Computed values

Calculations on Ge-site vanadium in rutile germanium dioxide (charge 0, spin 1/2, about D2h symmetry, nucleus: Ge with 6 O at 1.88 to 1.91 Å, 3.43 Å from the atom with the most spin, mean of 4 alike) with HSE06 hybrid DFT yield a ⁷³Ge NQCC (eQV_zz/h) of 16.3 MHz, a quadrupole asymmetry parameter of 0.51, an atomic spin population (Voronoi partitioning) of 0.003 electrons, a local s-channel spin population (PAW-sphere projection) of 0.002 electrons and a p-projected spin magnetization within the atom's PAW sphere of 0.002 electrons.